Compound & Symmetry & System & Functional & ΔE$_f$ [eV atom⁻¹] \\
\hline
Sb$_4$S$_3$Te$_3$ & No. 8 & atomically thin sheet, 1-layer & MACE-MPA-0+D3(BJ) (machine-learned potential) & -0.13 \\